First-principles data

Compound; Space group; System; Method; Remark; net magnetization [μB/atom]
FePt2(001); I4_1/amd; 11.5 Å thick film; HISS; -; 1.32
Mg3MnO4(100); I4/mmm; 8.5 Å thick film; GGA-PBEsol; not the ground state; 0.62
Al2Fe3(100); Fdd2; 6.4 Å thick film; r²SCAN; doubtful: the cells may differ in a second way, such as a distortion that only some of them made, so their differences needn't come from the stated change; 1.48
Cu2In3Ti3; P-62m; -; HISS; -; 0.32